Calculated properties

With DD-RSH-CAM, we obtain for a substitutional Ti impurity at the Hf site in t-HfO2 (remark: this charge state isn't settled) a nearest-neighbor Ti-O distance (charge state +2) of 1.83 Å, a Ti dopant offset from the lattice site at q = +2 of 0.40 Å, a nearest-neighbor Ti-O distance (charge state 0) of 1.86 Å, a Ti dopant offset from the lattice site at q = 0 of 0.00 Å, a nearest-neighbor Ti-O distance (charge state -1) of 2.01 Å and a Ti dopant offset from the lattice site at q = -1 of 0.01 Å. With DD-RSH-CAM, we obtain for interstitial Ti in ZnInGaO4 (R3m) (remark: the guest may have taken a host atom's site; this charge state isn't settled) a nearest-neighbor Ti-O distance (charge state +4) of 1.80 Å and a nearest-neighbor Ti-O distance (charge state +3) of 1.84 Å. With r²SCAN, we obtain for an interstitial Ti atom in cuprite (Cu2O) a nearest-neighbor Ti-O distance (charge state +3) of 1.95 Å and a nearest-neighbor Ti-O distance (charge state +2) of 1.86 Å. With r²SCAN, we obtain for an interstitial Ti atom in MgO (Fm-3m) a nearest-neighbor Ti-O distance (charge state +3) of 1.93 Å, a nearest-neighbor Ti-O distance (charge state +2) of 1.84 Å, a nearest-neighbor Ti-O distance (charge state +1) of 1.98 Å and a nearest-neighbor Ti-O distance (charge state 0) of 1.77 Å. With DD-RSH-CAM, we obtain for a substitutional Ti impurity at the Be site in wurtzite BeO a nearest-neighbor Ti-O distance (charge state -1) of 1.97 Å, a Ti dopant offset from the lattice site at q = -1 of 0.17 Å, a nearest-neighbor Ti-O distance (charge state -4) of 1.92 Å and a Ti dopant offset from the lattice site at q = -4 of 0.48 Å. Calculations on a substitutional Ti impurity at the Zr site in ZrSiO4 (I41/amd) with DD-RSH-CAM (remark: this charge state isn't settled) yield a nearest-neighbor Ti-O distance (charge state -2) of 2.14 Å and a Ti dopant offset from the lattice site at q = -2 of 0.15 Å. With HSE, we obtain for an interstitial Ti atom in alpha-Ga2O3 (remark: the guest may have taken a host atom's site) a nearest-neighbor Ti-O distance (charge state +4) of 1.80 Å. Calculations on an interstitial Ti atom in corundum (Al2O3) with HSE yield a nearest-neighbor Ti-O distance (charge state +2) of 2.02 Å, a nearest-neighbor Ti-O distance (charge state +1) of 2.07 Å and a nearest-neighbor Ti-O distance (charge state 0) of 2.14 Å. Calculations on Ti on La's site in hexagonal La2O3 (P-3m1) with HSE yield a nearest-neighbor Ti-O distance (charge state +1) of 1.82 Å, a Ti dopant offset from the lattice site at q = +1 of 0.75 Å, a nearest-neighbor Ti-O distance (charge state 0) of 1.89 Å, a Ti dopant offset from the lattice site at q = 0 of 0.62 Å, a nearest-neighbor Ti-O distance (charge state -1) of 1.94 Å and a Ti dopant offset from the lattice site at q = -1 of 0.94 Å. Calculations on an interstitial Ti atom in rhombohedral LiNbO3 (R3c) with DD-RSH-CAM (remark: this charge state isn't settled) yield a nearest-neighbor Ti-O distance (charge state +2) of 1.96 Å. Calculations on a substitutional Ti impurity at the Zr site in ZrO2 (Pca21) with HSE yield a nearest-neighbor Ti-O distance (charge state +2) of 1.86 Å, a Ti dopant offset from the lattice site at q = +2 of 0.38 Å, a nearest-neighbor Ti-O distance (charge state 0) of 1.82 Å, a Ti dopant offset from the lattice site at q = 0 of 0.15 Å, a nearest-neighbor Ti-O distance (charge state -1) of 2.02 Å and a Ti dopant offset from the lattice site at q = -1 of 0.09 Å. Calculations on a substitutional Ti impurity at the Zr site in HfZrO4 (P21) (ordered phase of the alloy) with DD-RSH-CAM yield a nearest-neighbor Ti-O distance (charge state +2) of 1.84 Å, a Ti dopant offset from the lattice site at q = +2 of 0.39 Å, a nearest-neighbor Ti-O distance (charge state 0) of 1.83 Å, a Ti dopant offset from the lattice site at q = 0 of 0.17 Å, a nearest-neighbor Ti-O distance (charge state -1) of 2.02 Å and a Ti dopant offset from the lattice site at q = -1 of 0.10 Å. With DD-RSH-CAM, we obtain for an interstitial Ti atom in alpha-quartz GeO2 (P3121) a nearest-neighbor Ti-O distance (charge state +4) of 1.66 Å, a nearest-neighbor Ti-O distance (charge state +3) of 1.75 Å, a nearest-neighbor Ti-O distance (charge state +1) of 1.76 Å and a nearest-neighbor Ti-O distance (charge state 0) of 1.74 Å. Calculations on a substitutional Ti impurity at the Zr site in orthorhombic perovskite PbZrO3 (Pbam) with r²SCAN (remark: this charge state isn't settled) yield a nearest-neighbor Ti-O distance (charge state -3) of 1.98 Å and a Ti dopant offset from the lattice site at q = -3 of 0.02 Å. With r²SCAN, we obtain for an interstitial Ti atom in rhombohedral LaAlO3 (R-3c) (remark: the guest may have taken a host atom's site) a nearest-neighbor Ti-O distance (charge state +4) of 1.80 Å. Calculations on an interstitial Ti atom in B-Nb2O5 (C2/c) with r²SCAN yield a nearest-neighbor Ti-O distance (charge state +4) of 1.83 Å and a nearest-neighbor Ti-O distance (charge state +3) of 1.87 Å. Calculations on a substitutional Ti impurity at the In site in bixbyite In2O3 (Wyckoff position 24d, coordinated by 6 O at an average distance of 2.19 Å) with HSE (remark: this charge state isn't settled) yield a nearest-neighbor Ti-O distance (charge state +1) of 1.94 Å and a Ti dopant offset from the lattice site at q = +1 of 0.02 Å. With HSE, we obtain for a substitutional Ti impurity at the Dy site in Dy2O3 (Ia-3) (Wyckoff 8a site, 6-fold coordinated by O, mean neighbour distance 2.28 Å) a nearest-neighbor Ti-O distance (charge state +1) of 1.99 Å, a Ti dopant offset from the lattice site at q = +1 of 0.02 Å, a nearest-neighbor Ti-O distance (charge state 0) of 2.12 Å, a Ti dopant offset from the lattice site at q = 0 of 0.00 Å, a nearest-neighbor Ti-O distance (charge state -1) of 2.25 Å and a Ti dopant offset from the lattice site at q = -1 of 0.00 Å. Calculations on an interstitial Ti atom in sinoite (Si2ON2) with r²SCAN (remark: the guest may have taken a host atom's site) yield a nearest-neighbor Ti-O distance (charge state -2) of 1.81 Å. With r²SCAN, we obtain for a substitutional Ti impurity at the Y site in rhombohedral YOF (R-3m) a nearest-neighbor Ti-O distance (charge state +1) of 1.86 Å, a Ti dopant offset from the lattice site at q = +1 of 0.51 Å, a nearest-neighbor Ti-O distance (charge state 0) of 1.96 Å, a Ti dopant offset from the lattice site at q = 0 of 0.33 Å, a nearest-neighbor Ti-O distance (charge state -1) of 2.24 Å and a Ti dopant offset from the lattice site at q = -1 of 0.06 Å. With r²SCAN, we obtain for a substitutional Ti impurity at the Ta site in LiNbO3-type LiTaO3 (remark: this charge state isn't settled) a nearest-neighbor Ti-O distance (charge state +3) of 1.78 Å, a Ti dopant offset from the lattice site at q = +3 of 0.61 Å, a nearest-neighbor Ti-O distance (charge state +2) of 1.80 Å, a Ti dopant offset from the lattice site at q = +2 of 0.39 Å, a nearest-neighbor Ti-O distance (charge state -2) of 1.93 Å and a Ti dopant offset from the lattice site at q = -2 of 0.05 Å. Calculations on Ti on Sc's site in cubic Sc2O3 (Ia-3) (on the 8a site with 6 O neighbours at a mean 2.12 Å) with r²SCAN yield a nearest-neighbor Ti-O distance (charge state -1) of 2.13 Å and a Ti dopant offset from the lattice site at q = -1 of 0.00 Å. Calculations on interstitial Ti in WO3 (P21/c) with HSE (remark: this charge state isn't settled) yield a nearest-neighbor Ti-O distance (charge state +4) of 1.94 Å and a nearest-neighbor Ti-O distance (charge state +3) of 1.92 Å.